Computed values

Rb2AuCl (rubidium gold chloride) [R-3m], (10-10) surface, 8.1 Å thick film
functional: HSE06
specific surface energy: 0.23 J m-2

In3Al2PAs4 [Imm2], (1 0 0) surface, 8.3 Å thick film
functional: r2SCAN+D3(BJ)
specific surface energy: 0.82 J m-2

SrSnS2F [P4/nmm], (1 0 0) surface, 7.8 Å thick film
functional: PBEsol
specific surface energy: 0.45 J m-2

ZnInPS [R3m], (11-20) surface, 16.0 Å thick film
functional: PET-MAD-S 1.6 (machine-learned potential)
specific surface energy: 0.55 J m-2

intermetallic TiPd4Al3 [R-3m], (11-20) surface, 4.3 Å thick film
functional: WC
remark: doubtful: it includes the strain energy of another functional's geometry
specific surface energy: 1.64 J m-2

intermetallic CaMgCu [P4/nmm], (1 0 0) surface, 8.5 Å thick film
functional: r2SCAN+D3(BJ)
specific surface energy: 0.94 J m-2

intermetallic Ta2Mo3 [P4/mmm], (0 0 1) surface, 8.0 Å thick film
functional: r2SCAN+SOC
remark: doubtful: it includes the strain energy of another functional's geometry
specific surface energy: 3.87 J m-2

Pd8ZnIn2 [C2/m], (110) surface, 11.7 Å film
functional: TM
remark: doubtful: it includes the strain energy of another functional's geometry
specific surface energy: 1.94 J m-2